post-reaction complex in the gas-phase reaction of SiCl3(CH2CH2CH3) with Si(NH2)3 to give SiCl2(CH2CH2CH3) and SiCl(NH2)3, doublet; second reactant: a molecular model of a K centre, which is a threefold Si with an unpaired electron; surface modeled: silicon nitride | PW6B95-D3(BJ)//ωB97X-D3(BJ) (remark: not checked against measurements) | enthalpy change from the free reactants at 298 K: -57.8 kJ mol⁻¹